BaNdV2O5 in P4/mmm, on the lattice of BaNdMn2O5 by PBEsol → magnetic moment 0.45 μB per atom
orthorhombic niobium tungsten molybdenum oxide Nb2WMoO8 in Cmmm, #65 by r2SCAN+D3(BJ) → magnetic moment 0.12 μB per atom